{"formula": "CdI2", "case": "2D form", "xc": "rSCAN", "ionization energy [eV]": 6.6}
{"formula": "MoS2", "case": "2D form, biaxially strained in plane by +1.6%", "xc": "HSE06@PBE", "ionization energy [eV]": 6.1}
{"formula": "SeSnTe", "case": "2D form", "xc": "rSCAN", "remark": "doubtful", "ionization energy [eV]": 5.8}
{"formula": "Cl6GeZn", "case": "2D form", "xc": "HSE06@PBE", "ionization energy [eV]": 8.7}
{"formula": "MoSTe", "case": "2D form", "xc": "HSE06 hybrid DFT", "remark": "doubtful", "ionization energy [eV]": 4.8}
{"formula": "GeSb4Se8Sn", "case": "2D form", "xc": "r2SCAN meta-GGA", "remark": "doubtful", "ionization energy [eV]": 5.8}
{"formula": "BN", "case": "2D form", "xc": "DFT (PBE)", "ionization energy [eV]": 5.8}
{"formula": "PbSnO2", "case": "sheet", "xc": "MS2", "ionization energy [eV]": 4.8}
{"formula": "ordered W0.5Mo0.5S2", "case": "2D form, uniaxially strained by +1.5% along a shortest lattice vector, transverse dimensions unchanged", "xc": "DFT (PBEsol)", "ionization energy [eV]": 5.9}
{"formula": "RhS4Ta", "case": "2D form", "xc": "HSEsol", "ionization energy [eV]": 6.4}
{"formula": "GeSe", "case": "2D form", "xc": "DFT-LDA", "ionization energy [eV]": 4.5}
{"formula": "In4SSe2Te", "case": "2D form", "xc": "PBE+D4", "remark": "doubtful", "ionization energy [eV]": 5.8}
{"formula": "CaI2", "case": "2D form", "xc": "HSE06@PBE", "ionization energy [eV]": 7.3}
{"formula": "In2SeS", "case": "sheet", "xc": "HSE06@PBE", "remark": "doubtful", "ionization energy [eV]": 6.7}
{"formula": "Sn2Ge2Se5S3", "case": "sheet, +2.4% biaxial strain in its plane", "xc": "DFT (PBEsol)", "remark": "doubtful", "ionization energy [eV]": 6.2}
{"formula": "SiP", "case": "sheet", "xc": "DFT (PBEsol)", "ionization energy [eV]": 5.7}